First-principles data

## Zr2VNi4Si4 (No. 44)
r2SCAN meta-GGA results
DOS near E_F (about ±0.4 eV): 0.477 states/eV per atom
spin polarization P close to the Fermi level: 18.55 %
maximum local spin moment: 1.449 Bohr magnetons

## B2 IrAl (Pm-3m), +2% uniaxial strain along [110]
r2SCAN meta-GGA results
density ρ: 13.43 g/cm³
average nearest-neighbor distance: 2.580 Å
smallest first-neighbour distance of iridium: 2.580 Å
maximum distance from Ir to its first-shell neighbors: 2.623 Å
average transverse strain: -0.503 %
experiment: unstrained IrAl (Pm-3m): density 13.709 g/cm³ (X-ray)

## B2 TaRu (Pm-3m), at 4.5 GPa
LAK results
DOS near E_F (about ±0.2 eV): 1.494 states/eV per atom
average Fermi velocity: 3.447 10⁵ m/s

## In3GaSe3S (No. 8), +2% biaxial strain in the (100) plane
HSE06+D3 results
V/N: 29 Å³ per atom

## C2N4O4S3 (No. 15)
rVV10 results
harmonic average of the effective mass of holes over crystal directions: 3.810 mₑ

## WMoRu5Ag (No. 38)
GGA-PBEsol results
formation enthalpy: 0.1 eV atom⁻¹

## ZrMnPt2 (P4/mmm)
PET-OMat-S (machine-learned potential) results
remark: without LO-TO splitting
highest optical phonon frequency at Γ: 214 1/cm

## CO (No. 62), at 0.5 GPa
DFT-LDA results
electron band mass: 1.42 mₑ

## MgHg2Zn3Te6 (No. 25)
HSE06 hybrid DFT results
electron band mass: 0.10 mₑ

## MgVF6 (P4/mmm), P4/mmm order with 67% unlike pairs
GGA-PBEsol results
V/N: 14 Å³ per atom

## SrNiSb2O6 (No. 146), on the lattice of SrPdSb2O6
r2SCAN meta-GGA results
magnetic moment: 0.2 μB per atom

## CrPd2Ag (P4/mmm), at 16 GPa
r2SCAN meta-GGA results
magnetic moment: 0.9 μB per atom

## Ca5Ga4Ge (P4/mmm)
r2SCAN meta-GGA results
calculated energy gap: 0.0 eV

## VSn2Se6 (No. 12), +2% uniaxial strain along [010]
vdW-DF-C09 results
DOS near E_F (about ±0.2 eV): 0.554 states/eV per atom
spin polarization P close to the Fermi level: 76.32 %
maximum local spin moment: 1.307 Bohr magnetons

## C4H9N (P21/c), +2.25% shear strain between [100] and [010]
rVV10 results
remark: doubtful: the cell may not be fully relaxed
electron band mass: 1.30 mₑ

## Hf2ZrSe4Te2 (No. 164)
r²SCAN+D3(BJ) results
formation enthalpy: -1.4 eV atom⁻¹

## HfTi3Bi2P2 (No. 156)
HSE06 hybrid DFT results
remark: doubtful: it includes the strain energy of another functional's geometry
formation enthalpy: -0.9 eV atom⁻¹

## MnSn2O2Cl2 (No. 12), spins up-up-down
B3LYP results
calculated energy gap: 3.8 eV

## Na2IrBr5 (No. 123)
r2SCAN meta-GGA results
remark: doubtful: the cells may be in different spin or electronic states, so their differences needn't come from the stated change
DOS near E_F (about ±0.2 eV): 0.432 states/eV per atom

## chalcopyrite AgGaSe2 (I-42d)
revPBE0 results
calculated energy gap: 2.1 eV
experiment: band gap 1.83 eV

## La2Cu2S5 (P42/m)
r2SCAN meta-GGA results
formation enthalpy: -1.4 eV atom⁻¹

## AuRhO2 (No. 166), +1.8% shear strain between [1-100] and [0001]
r2SCAN meta-GGA results
remark: doubtful
harmonic average of the effective mass of holes over crystal directions: 2.138 mₑ

## Hf5C4O (No. 166), -2% uniaxial strain along [11-20]
HSE12 results
DOS near E_F (about ±0.2 eV): 0.224 states/eV per atom

## Nb2MoO8 (No. 35), at 2.5 GPa
HSE06 hybrid DFT results
electron band mass: 1.38 mₑ